* carborundum (SiC) (P63mc), Al interstitial at the Si-core 30° basal Shockley partial dislocation, 4H polytype, Burgers vector 1/3⟨1-100⟩, line along ⟨11-20⟩, glide plane (0001), core structure: glide set, with its core atoms paired along the line, one defect per 12.3 Å of line: r²SCAN (remark: this method missed its lab check in Si) binding energy to the dislocation (positive if they attract, Fermi level 0.44 eV above the valence band) 1.35 eV, binding energy to the dislocation (positive if they attract, Fermi level 2.44 eV above the valence band) 3.09 eV